Pt7Si4 in Imm2 (at 8 GPa) was studied in PBEsol, where its longest center-to-vertex distance in the Si coordination polyhedron equals 3.035 Å and its volume change equals -3.222 %.

GeSiO4 in Cmmm (+3% biaxial strain in the (001) plane) was studied in PBEsol, where its longest center-to-vertex distance in the Si coordination polyhedron equals 1.871 Å and its strain perpendicular to the (001) plane equals -1.539 %.

Within LDA, SnSi2O6 in C2, no. 5 (uniaxial strain ε = +2% along [100]) is found to have a longest center-to-vertex distance in the Si coordination polyhedron of 1.633 Å and a mean transverse strain ε_trans of -0.601 %.

Within r2SCAN, forsterite (Mg2SiO4) in Pnma (+1.6% uniaxial strain along [100]) is found to have a longest center-to-vertex distance in the Si coordination polyhedron of 1.661 Å and a mean transverse strain ε_trans of -0.322 %.

Within PBE, FeB-type TiSi in Pnma is found to have a longest center-to-vertex distance in the Si coordination polyhedron of 2.773 Å.

Within r2SCAN, TiSi2GeO8 in P-1 (at 16 GPa) is found to have a longest center-to-vertex distance in the Si coordination polyhedron of 1.801 Å and a volume change of -5.122 %.

ordered W0.5Mo0.5Si2 in P2, no. 3 (-1.6% (010) biaxial strain) was studied in PBEsol, where its longest center-to-vertex distance in the Si coordination polyhedron equals 2.683 Å and its strain perpendicular to the (010) plane equals 0.829 %.

Li2CdSiO4 in C2/m, no. 12 (+1.2% (001) biaxial strain) was studied in PBEsol, where its longest center-to-vertex distance in the Si coordination polyhedron equals 1.901 Å and its strain perpendicular to the (001) plane equals -0.632 %.